Within r2SCAN meta-GGA, TbCu4In (F-43m) is found to have an optical absorption per unit volume of a small spherical particle in water between 400 and 700 nm of 12 μm²/μm³ and an optical absorption per unit volume of a small spherical particle in water between 700 and 1350 nm of 1.6 μm²/μm³.